K3NaIrO6 (R-3c)
functional: DFT (r2SCAN)
theoretical electronic band gap: 0.06 eV

RbCdRuBr6 (C2)
functional: hybrid DFT (HSE06)
theoretical electronic band gap: 1.97 eV

monoclinic TlCu3Se2 (No. 12)
functional: hybrid DFT (HSE06)
theoretical electronic band gap: 0.76 eV

rhombohedral Sr2LaBiO6 (No. 148)
functional: hybrid DFT (HSE06)
theoretical electronic band gap: 3.79 eV